First-principles data

* HfZr2TiN4 (C2/m), +1% uniaxial strain parallel to [001]: DFT-r2SCAN longest Hf–neighbour distance in the first coordination sphere 2.220 angstrom, average transverse strain -0.264 %